Q: What does PBEsol + Landauer transport give for the fcc Cu(001) / Ru-terminated CsCl-type RuAl(001) junction (listed from the bottom up, matched at 13:10 surface cells, strained by up to 1.7%, each crystal's close-packed rows turned from the last one's by 15°) (remark: the same calculation in r2SCAN missed its lab check on sharp joins of pure metals; an idealized interface; its magnetic state is unsure; a layer is distorted or partly rebuilt; a lower structure may exist)?
A: The spin-up RA product is 2.14 fΩ m² and the spin-down channel area-specific resistance is 2.14 fΩ m².

Task: estimate the LDA + Landauer transport result for Mo at the Σ9 (221)[1-10] symmetric tilt boundary in face-centred cubic Cu (substituting for Cu, 2.61 solute atoms per nm²) (remark: the same calculation in r2SCAN missed its lab check on pure metals' clean boundaries; what a magnetic solute adds depends strongly on the functional; the functionals differ on the solute's moment; may not be converged; its magnetic state is unsure).
Answer: spin-up RA product 2.01 fΩ m² and spin-down channel area-specific resistance 2.01 fΩ m²

Q: What does r²SCAN + Landauer transport give for Co on the Al site at the Σ3 (111)[1-10] symmetric tilt grain boundary of CsCl-type RuAl (1.62 solute atoms per nm²) (remark: this method missed its lab check on pure metals' clean boundaries; what a magnetic solute adds depends strongly on the functional; may not be converged)?
A: The spin-up RA product is 3.76 fΩ m² and the spin-down channel area-specific resistance is 3.67 fΩ m².

Task: estimate the PBEsol + Landauer transport result for Mn on the Ni site at the Σ3 (111)[1-10] symmetric tilt grain boundary of CsCl-type NiAl (7.04 solute atoms per nm²) (remark: the same calculation in r2SCAN missed its lab check on pure metals' clean boundaries; what a magnetic solute adds depends strongly on the functional; may not be converged).
Answer: spin-up RA product 1.59 fΩ m² and spin-down channel area-specific resistance 3.75 fΩ m²